Simulation summary

[transition-state theory on r2SCAN+rVV10] methylated amorphous SiO2 (a model of SiOCH), with 2.8 Si-CH3 and 1.4 OH per nm², SiHCl3 adsorbed, 1.45 nm² cell (remark: not checked against measurements; one patch of a glass that a learned potential made; the slab may have a lower form): Arrhenius parameter E_a of molecular desorption at 250 °C = 0.38 eV, log10 of the prefactor of molecular desorption in s⁻¹ at 250 °C = 15.9, common logarithm of k_des in s⁻¹ for the molecularly adsorbed species leaving intact at 150 °C = 11.3, common logarithm of k_des in s⁻¹ for the molecularly adsorbed species leaving intact at 250 °C = 12.2, common logarithm of k_des in s⁻¹ for the molecularly adsorbed species leaving intact at 350 °C = 12.8
[HSE06 on r2SCAN geometries] amorphous InGaZnO4 with a low mass density of 5.24 g cm⁻³, O atom (bonded to 1 In, 1 Ga and 1 Zn; 3.63 Å from the defect) at an O vacancy (charge +2; the missing O was bonded to 1 Ga and 3 Zn; nearest metals Zn at 1.8 Å, Ga at 2.0 Å, Zn at 2.8 Å, Zn at 2.8 Å and In at 3.5 Å) (remark: such values missed their lab check; a learned potential made the glass; includes a lasting rearrangement of the glass): ¹⁷O quadrupole coupling C_Q (eQV_zz/h) = 5.18 MHz
[harmonic transition-state theory on r2SCAN+rVV10//rev-vdW-DF2] bond scission of adsorbed SiH2I2 that gives SiH2I* and I* on molybdenum (110) (remark: the same calculation in rev-vdW-DF2 missed its lab check on barriers; it probably has a faster way to split; no saddle, as the path falls straight to the products; a reactant or product has no intact minimum; further bonds break past the saddle): log10 of the backward rate constant in site⁻¹ s⁻¹ at 300 °C and unit coverages = 9.0
[rev-vdW-DF2] H/Si(100)-(2×1) at 1 ML coverage (one H on each dimerized Si), band of the bend of SiH bonded to three Si (2 modes per cell) at the reacting site before the step Si-H* + Si(nPr)(OMe)3 → Si-Si(nPr)(OMe)2* + MeOH, 1.2 nm² cell (remark: not checked against measurements): IR intensity per cell from the dynamic dipole normal to the surface = 0.2 km/mol
[r2SCAN ΔSCF on r2SCAN+rVV10 geometries] clean (0001) surface of ruthenium, C atom (bonded to 2 H, O and C) of intact adsorbed SiMe3(OEt), coverage 0.99 per nm² (remark: not checked against measurements; at best metastable, as a reacted form is lower): core-level C 1s binding-energy shift (relative to C bonded to 2 H, O and C in gaseous SiMe3(OEt), after adding the adsorbate-free surface's work function) = -0.68 eV, initial-state part of the C 1s shift (relative to C bonded to 2 H, O and C in gaseous SiMe3(OEt), after adding the adsorbate-free surface's work function) = 1.86 eV, final-state (screening) part of the C 1s shift (relative to C bonded to 2 H, O and C in gaseous SiMe3(OEt), after adding the adsorbate-free surface's work function) = -2.54 eV
[r2SCAN+rVV10] amorphous HfO2 with 6.7 OH/nm², reaction Hf(NEtMe)4 → HfC12H32N4(H)* (in which the surface's O-H bond parts, with what it took from the surface in brackets; Hf(NEtMe)4 = tetrakis(ethylmethylamido)hafnium) at a full inhibitor layer of bis(dimethylamino)dimethylsilane (bound by SiMe2(NMe2)2 + H* → SiC4H12N* + C2H7N; 1.7 per nm²), 1.19 nm² cell (remark: not checked against measurements; one patch of a glass that a learned potential made): transition-state level, with the zero of energy at the separated reactants = -0.48 eV, E_TS − E_IS, with the adsorbed state as initial state (IS) = 0.54 eV, ΔE_TS = E_TS(with inhibitor) − E_TS(without inhibitor), best site on each surface = 1.13 eV
[ωB97M-V/SMD//B3LYP-D4] the third transition state in the aqueous cleavage of the Si-O bond of Si(OCH2CH3)3-OCH2CH3 by water, 3 further explicit waters, in pure water, associative path; at this point: Si-O breaks and 2 H transfers: Si-O Wiberg bond order (bond to the leaving group) = 0.49, partial charge on the central Si from IAO population analysis = 1.82 e, partial charge on the leaving oxygen from intrinsic atomic orbital analysis = -0.70 e
[harmonic transition-state theory on RPBE//rev-vdW-DF2] reaction Ti(N(CH3)2)2(C2H5)Cl* + H* → Ti(N(CH3)2)2Cl* + C2H6* on Al-terminated Al3Ti(110): log10 of the forward reaction rate per site in s⁻¹ at unit coverages and 200 °C = 10.1, log10 of the forward reaction rate per site in s⁻¹ at unit coverages and 300 °C = 10.7, log10 of the forward reaction rate per site in s⁻¹ at unit coverages and 400 °C = 11.2, log10 of the backward rate constant in site⁻¹ s⁻¹ at 300 °C and unit coverages = -6.0